Q: What does vdW-DF give for cubic TiFeCoGa (F-43m)?
A: The density of states within about 0.4 eV of the Fermi level is 0.368 states/eV per atom.

Q: What does HSE give for a neutral In vacancy in RuIn2 (P4/mmm) (24-atom cell)?
A: The density of states within about 0.4 eV of the Fermi level is 0.398 states/eV per atom.

Task: estimate the r²SCAN result for a neutral Sb-on-Ti antisite (next to 4 In, 2 Sb and 6 Ti) in Ti5In2Sb (I4/mmm) (32-atom cell).
Answer: density of states within about 0.4 eV of the Fermi level 0.740 states/eV per atom

Q: What does HSE give for yttrium replacing indium (6-fold site) in trigonal Ni2In3 (P-3m1) (doped with 11.1% yttrium)?
A: The density of states within about 0.4 eV of the Fermi level is 0.283 states/eV per atom.

Q: What does HSE give for neutral tungsten on the molybdenum site in cubic WMo3 (Pm-3n) (32-atom simulation cell)?
A: The density of states within about 0.4 eV of the Fermi level is 0.397 states/eV per atom.

Task: estimate the r2SCAN+rVV10 result for neutral interstitial tantalum in trigonal TaNbSi3C5 (P3m1) (40-atom simulation cell).
Answer: density of states within about 0.4 eV of the Fermi level 0.294 states/eV per atom

Q: What does r²SCAN give for trigonal HfPt3Se6Te2 (P3m1)?
A: The density of states within about 0.4 eV of the Fermi level is 0.252 states/eV per atom.

Task: estimate the r2SCAN+rVV10 result for L12 Pt3Sn.
Answer: density of states within about 0.4 eV of the Fermi level 0.315 states/eV per atom